First-principles data

* Sc3Se2S2 (space group C2/m, monoclinic): the RPA on formation and cohesion (on r2SCAN's orbitals) RPA cohesive energy 5.19 eV/atom, compound formation energy from RPA total energies -2.04 eV/atom
* LiSrB3S6 (space group Cc, monoclinic): the RPA on formation and cohesion (on r2SCAN's orbitals) RPA cohesive energy 4.35 eV/atom, compound formation energy from RPA total energies -1.07 eV/atom
* Ni3CdN (space group Pm-3m): the RPA on formation and cohesion (on r2SCAN's orbitals) RPA cohesive energy 3.79 eV/atom, compound formation energy from RPA total energies -0.078 eV/atom
* Ca3BN3 (space group P4/mmm, tetragonal): the RPA on formation and cohesion (on r2SCAN's orbitals) RPA cohesive energy 4.67 eV/atom, compound formation energy from RPA total energies -1.15 eV/atom
* Zr2N (space group P4_2/mnm, tetragonal): the RPA on formation and cohesion (on r2SCAN's orbitals) RPA cohesive energy 6.85 eV/atom
* SeF6 (space group R-3): the RPA on formation and cohesion (on r2SCAN's orbitals) RPA cohesive energy 2.62 eV/atom, compound formation energy from RPA total energies -1.66 eV/atom
* Co2TiSi (space group Fm-3m): the RPA on formation and cohesion (on r2SCAN's orbitals) RPA cohesive energy 4.92 eV/atom
* SrCaCl2F2 (space group P4/nmm, tetragonal): the RPA on formation and cohesion (on r2SCAN's orbitals) RPA cohesive energy 4.67 eV/atom, compound formation energy from RPA total energies -3.53 eV/atom
* BaMo6Se8 (space group R-3): the RPA on formation and cohesion (on r2SCAN's orbitals) RPA cohesive energy 4.75 eV/atom, compound formation energy from RPA total energies -0.828 eV/atom
* Ba3AlO5 (space group I4/mcm, tetragonal): the RPA on formation and cohesion (on r2SCAN's orbitals) RPA cohesive energy 5.20 eV/atom, compound formation energy from RPA total energies -2.88 eV/atom
* PuNi3-type YIr3: the RPA on formation and cohesion (on r2SCAN's orbitals) RPA cohesive energy 7.11 eV/atom, compound formation energy from RPA total energies -0.612 eV/atom
* Mn2FeSi (space group F-43m, cubic): the RPA on formation and cohesion (on r2SCAN's orbitals) RPA cohesive energy 3.64 eV/atom
* SrIr4Si3 (space group P4/mmm): the RPA on formation and cohesion (on r2SCAN's orbitals) RPA cohesive energy 6.17 eV/atom, compound formation energy from RPA total energies -0.685 eV/atom
* strontianite (strontium carbonate): the RPA on formation and cohesion (on r2SCAN's orbitals) RPA cohesive energy 5.67 eV/atom, compound formation energy from RPA total energies -2.47 eV/atom [expt.: formation enthalpy = -1220.1 kJ/mol (298 K)]
* Li2CN2 (space group I4/mmm): the RPA on formation and cohesion (on r2SCAN's orbitals) RPA cohesive energy 4.60 eV/atom, compound formation energy from RPA total energies -0.70 eV/atom
* rock-salt magnesium oxide: the RPA on formation and cohesion (on r2SCAN's orbitals) RPA cohesive energy 4.99 eV/atom, compound formation energy from RPA total energies -3.07 eV/atom [expt.: cohesive energy = 1000 kJ/mol (enthalpy of atomization), formation enthalpy = -601.6 kJ/mol]